DFT results

## hydrogen interstitial in low-density a-InGaZnO$_4$ with a density of 5.53 g cm⁻³
HSE06 (relaxed in HSE06) results
remark: a learned potential made the glass; not checked against measurements; the RPA puts such levels lower in energy; some of its traps are shallow in r2SCAN, and may ionise in a larger cell
standard deviation over sites of the transition level (+1/-1, after any downhill hop at each charge): 0.19 eV

## oxygen vacancy in amorphous gallium–tin–zinc oxide (Ga:Sn:Zn atomic ratio 1:2:4)
r2SCAN results
remark: a learned potential made the glass; not checked against measurements; the RPA puts such levels lower in energy; some of its traps are shallow in r2SCAN, and may ionise in a larger cell
standard deviation over sites of the transition level (+2/0): 0.53 eV
standard deviation over sites of the transition level (+2/0, after any downhill hop at each charge): 0.42 eV
standard deviation over sites of the transition level (+2/0, with both charges kept at one site): 0.28 eV

## hydrogen interstitial (H_i) in amorphous Ga-Sn oxide with Ga:Sn = 1:1
HSE06 results
remark: a learned potential made the glass; not checked against measurements; the RPA puts such levels lower in energy; some of its traps are shallow in r2SCAN, and may ionise in a larger cell
standard deviation over sites of the transition level (+1/-1): 0.18 eV
standard deviation over sites of the transition level (+1/-1, after any downhill hop at each charge): 0.18 eV

## an O vacancy holding one H in amorphous In-Ga-Sn oxide (In:Ga:Sn = 1:1:1)
DD-PBE0 results
remark: a learned potential made the glass; not checked against measurements; some of its traps are shallow in r2SCAN, and may ionise in a larger cell; at some sites another trap is over 1 eV lower
standard deviation over sites of the transition level (+1/-1): 0.25 eV
standard deviation over sites of the transition level (+1/-1, after any downhill hop at each charge): 0.34 eV

## H_i in a-In-Al-Zn-O (In:Al:Zn = 3:1:2)
r2SCAN results
remark: a learned potential made the glass; not checked against measurements; the RPA puts such levels lower in energy; some of its traps are shallow in r2SCAN, and may ionise in a larger cell
standard deviation over sites of the transition level (+1/-1): 0.20 eV
standard deviation over sites of the transition level (+1/-1, after any downhill hop at each charge): 0.17 eV

## an O vacancy holding one H in amorphous In-Ge oxide (In:Ge = 5:1)
DD-PBE0 results
remark: a learned potential made the glass; not checked against measurements; some of its traps are shallow in r2SCAN, and may ionise in a larger cell
standard deviation over sites of the transition level (+1/-1): 0.38 eV
standard deviation over sites of the transition level (+1/-1, after any downhill hop at each charge): 0.34 eV

## oxygen vacancy (V_O) in amorphous indium tantalum oxide with In:Ta = 5:1
DD-PBE0 results
remark: a learned potential made the glass; not checked against measurements; single trapped electrons weren't searched, and may be lower in hybrids; some of its traps are shallow in r2SCAN, and may ionise in a larger cell; at some sites another trap is over 1 eV lower
standard deviation over sites of the transition level (+2/0): 0.61 eV
standard deviation over sites of the transition level (+2/0, after any downhill hop at each charge): 0.61 eV

## O vacancy capturing one H in amorphous In-Y-O (In:Y = 5:1)
HSE06 results
remark: a learned potential made the glass; not checked against measurements; the RPA puts such levels lower in energy; some of its traps are shallow in r2SCAN, and may ionise in a larger cell
standard deviation over sites of the transition level (+1/-1): 0.25 eV
standard deviation over sites of the transition level (+1/-1, after any downhill hop at each charge): 0.24 eV

## H_i in a-In-Ga-Zn-O (In:Ga:Zn = 4:1:1)
HISS results
remark: a learned potential made the glass; not checked against measurements; some of its traps are shallow in r2SCAN, and may ionise in a larger cell
standard deviation over sites of the transition level (+1/-1): 0.22 eV
standard deviation over sites of the transition level (+1/-1, after any downhill hop at each charge): 0.22 eV

## O vacancy capturing one H in amorphous In-Sn-O (In:Sn = 9:1)
HSE06 results
remark: a learned potential made the glass; not checked against measurements; the RPA puts such levels lower in energy; some of its traps are shallow in r2SCAN, and may ionise in a larger cell; leaves out sites that trap nothing; at some sites another trap is over 1 eV lower
standard deviation over sites of the transition level (+1/-1): 0.46 eV
standard deviation over sites of the transition level (+1/-1, after any downhill hop at each charge): 0.51 eV